DFT results

compound & method & remark & result \\
\hline
Pb(111) in contact with Ti-terminated PbTiO3(100) & r²SCAN+rVV10 & this method failed a lab check: a work of adhesion's change between two substrates & work of separation (WoS) 0.57 J/m²; interfacial work of adhesion (bounded above by 2γ of the metal) 0.57 J/m²; contact angle θ 77 deg \\
amorphous Zn0.9Hf0.1O1.1 on GaN & DFT-r2SCAN & a learned potential made the glass & insulator mass density ρ 5.945 g/cm3; high-frequency dielectric constant of the insulator 4.163 \\
cubic Cs2SnCl6(100)/tetragonal SnO(001) heterojunction & r²SCAN+rVV10 with HSE06 band edges & - & hole barrier from Cs2SnCl6 into SnO -2.90 eV; electron barrier from SnO into Cs2SnCl6 0.78 eV \\
monolayer α-In2Se3 (tetrahedral In down) on TaSe2 & r²SCAN+rVV10 with HSE06 band edges & this method failed a lab check: a barrier's change between two contacts, against spectra & Schottky barrier to the conduction band 1.294 eV; Schottky barrier to the valence band 0.244 eV \\
Cmcm TiSi2(010) on I-42d AgInTe2(110) & r²SCAN+rVV10 & this method failed a lab check: work of separation & work of interfacial separation 1.36 J/m² \\
P21/c La2SiO5(100) on F-43m AlP(111)A & r²SCAN+rVV10 with HSE06 band edges & - & hole barrier from La2SiO5 into AlP -2.81 eV; electron barrier from AlP into La2SiO5 1.17 eV \\
CdCr on amorphous ZrO2 & DFT-r2SCAN & a learned potential made the glass; this method failed a lab check: effective work function on HfO₂ & eWF 3.870 eV \\
P-3m1 PtSe2(0001) on I-42m Cu2ZnGeS4(110) & r²SCAN+rVV10 & - & d_min (film–substrate) 2.35 angstrom; interface dipole potential -0.30 eV \\